{"formula": "first intermediate in the aqueous cleavage of the Si-O bond of SiF3-OGe(OH)3 (a cluster model of SiGe's oxide) by water", "case": "3 further explicit waters, in pure water, associative path; at this point: adduct", "xc": "B3LYP-D4/C-PCM", "Si-O bond distance (bond to the leaving group) [Å]": 1.631}
{"formula": "the second transition state in the aqueous cleavage of the Si-O bond of Si(CH3)2(OH)-OH (a cluster model of a low-k organosilicate) by HF2⁻", "case": "3 further explicit waters, etchant at 1 mol/L, associative path; at this point: Si-O breaks", "xc": "B3LYP-D4/C-PCM", "Si-O bond distance (bond to the leaving group) [Å]": 2.325, "absolute value of the imaginary frequency [cm^-1]": 100}
{"formula": "first intermediate in the aqueous cleavage of the Si-O bond of Si(OH)F2-OH by HF2⁻", "case": "3 further explicit waters, etchant at 1 mol/L, associative path; at this point: adduct", "xc": "B3LYP-D4/C-PCM", "Si-O bond distance (bond to the leaving group) [Å]": 1.681}
{"formula": "the intermediate in the aqueous cleavage of the Si-O bond of SiF-O at a corner of the cage Si4O6, whose other corners bear H (a cluster model of SiO2) by OH⁻", "case": "3 further explicit waters, etchant at 1 mol/L, associative path; at this point: adduct", "xc": "B3LYP-D4/C-PCM", "Si-O bond distance (bond to the leaving group) [Å]": 1.711}
{"formula": "first intermediate in the aqueous cleavage of the Si-O bond of Si(OSiH3)(OH)F-OSiH3 (a cluster model of SiO2) by HF with H3O⁺", "case": "3 further explicit waters, etchant at 1 mol/L, its parts already together, associative path; at this point: adduct", "xc": "B3LYP-D4/C-PCM", "Si-O bond distance (bond to the leaving group) [Å]": 1.687}
{"formula": "fourth transition state in the aqueous cleavage of the Si-O bond of Si(OH)3-OAl(OH)3⁻ (a cluster model of a silicate of Al) by HF with H3O⁺", "case": "3 further explicit waters, etchant at 1 mol/L, its parts already together, associative path; at this point: H transfer", "xc": "B3LYP-D4/C-PCM", "Si-O bond distance (bond to the leaving group) [Å]": 1.834, "absolute value of the imaginary frequency [cm^-1]": 348}
{"formula": "first transition state in the aqueous cleavage of the Si-O bond of SiF2-O in the ring SiF2O(SiH2O)3 (a cluster model of SiO2) by water", "case": "3 further explicit waters, in pure water, associative path; at this point: Si-O forms", "xc": "B3LYP-D4/C-PCM", "Si-O bond distance (bond to the leaving group) [Å]": 1.617, "absolute value of the imaginary frequency [cm^-1]": 174, "d(Si–O) of the forming bond [Å]": 2.274, "angle of the bond being formed to the leaving-group bond [degrees]": 83}
{"formula": "third intermediate in the aqueous cleavage of the Si-O bond of Si(OSiH3)2F-OSiH3 (a cluster model of SiO2) by water (helped by NH3)", "case": "3 further explicit waters, etchant at 1 mol/L, associative path; at this point: adduct", "xc": "B3LYP-D4/C-PCM", "Si-O bond distance (bond to the leaving group) [Å]": 1.953}